{"compound": "hexagonal La₂O₃", "system": "Zn incorporated on the La sublattice (Zn_La), charge -2, spin 1/2, about Cs symmetry", "method": "DD-PBE0 on HSE06 geometries", "remark": "this charge is never the stable one", "total spin population on the La atoms [electrons]": 0.15, "total spin population on the O atoms [electrons]": 0.37, "total spin population on the Zn atoms [electrons]": 0.47}